First-principles data

[hybrid DFT (HSE06)] beta-Si₃N₄, substitutional yttrium impurity at the silicon site, charge +1, spin 1, about Cs symmetry, nucleus: N with 2 Si at 1.68 Å and 1 Y at 2.20 Å, 3.0 Å from the atom with the most spin: principal ¹⁴N hyperfine value (smallest in size) = 2.78 MHz, principal ¹⁴N hyperfine value (middle in size) = 2.80 MHz, principal ¹⁴N hyperfine value (largest in size) = 5.49 MHz, core-polarization part of the isotropic ¹⁴N hyperfine coupling = -0.70 MHz